First-principles data

According to r²SCAN+D3(BJ), monoclinic PtSnS2TeSe [C2/m] has a formation energy per atom of -0.5 eV per atom.
At the vdW-DF-C09 level, rhombohedral NaIBr6 [R-3] shows a formation energy per atom of -0.9 eV per atom.
According to HSEsol, Au3Cu2Ag [C2/m] (remark: doubtful: the cell and its end members may not have kept one structure) has a mixing energy relative to AuCu and AuAg in the P4/mmm structure of 27.83 meV per atom.
According to LDA, cubic CsO4Br [F-43m] (using the CsO4Cl cell parameters) (remark: without LO-TO splitting) has a highest-frequency Γ mode without LO–TO splitting of 851 1/cm.